First-principles data

Ag3SbS4 (Pnma, No. 62), no spin by r2SCAN+rVV10 -> calculated density 5.23 g/cm^3, cohesive energy 3.19 eV/atom
chalcopyrite GaAlP2 by G0W0 from r2SCAN (with r2SCAN's spin-orbit coupling added) -> calculated direct QP gap (G₀W₀+SOC) 2.50 eV, lowest direct bandgap relative to the fundamental bandgap (one-shot GW with spin-orbit interaction) 0.00 eV
BeSiAs2 (P-42c, No. 112) by DD-RSH-CAM with spin-orbit coupling -> calculated Eg 1.40 eV
Zr3TiN4 (C2/m, No. 12) by r2SCAN meta-GGA -> cell volume per atom 11.5 Å³ per atom